GW (G0W0 from PBE) run on cubic aluminium phosphide, +3% strain along [001], no Poisson relaxation finished: theoretical minimum direct band gap = 3.824 eV [expt.: unstrained AlP (zincblende, F-43m): smallest direct gap 3.62 eV (298 K)]
PET-OMAD-S+D3(BJ) (machine-learned potential) run on ordered GaP₀.₄As₀.₆ in No. 119, uniaxial [100] strain of -1% finished: volume = 20.9 Å^3/atom
PBE run on Hf₂ZrNbO₈ in No. 25, biaxially strained by -1% in the (001) plane finished: longest O–neighbour distance in the first coordination sphere = 2.065 angstrom, out-of-plane strain normal to (001) = 0.504 %
HSE06 run on Pb₆SnS₇ in No. 166 finished: theoretical band-gap energy = 0.78 eV
PBEsol run on ordered Ta₀.₂₅Nb₀.₇₅ in No. 225 finished: volume = 17.5 Å^3/atom
PBE run on V4Nb2N3 in C2/m finished: V-site bond length averaged over the 3 nearest neighbours = 2.027 angstrom
PET-MAD-S 1.6 (machine-learned potential) run on Sr2ZrCN4 in C2/m finished: volume = 13.8 Å^3/atom
r2SCAN run on C (carbon) in No. 148 finished: static dielectric constant ε_0 = 7.2 [expt.: C (diamond, Fd-3m): static permittivity 5.7 (dc)]